Task: estimate the r2SCAN's bands fitted to HSE06's (with spin-orbit coupling) result for Ag3NbS4 [P-43m] (temperature: 300, bands: hse06, doping: 19).
Answer: band gap of the bands used, in HSE06 with spin-orbit coupling, negative for an overlap 2.53 eV

Q: What does BEEF-vdW give for Ca2MgCu2 [Immm]?
A: The formation energy is -0.18 eV/atom.

Task: estimate the r2SCAN result for Rb2GeO3 [Cmc21].
Answer: density 4.01 g/cm³ and cohesive energy 4.19 eV/atom

Q: What does r2SCAN give for Sr(SCN)2 [C2/m] (remark: without LO-TO splitting)?
A: The highest zone-center phonon is 2105 cm-1.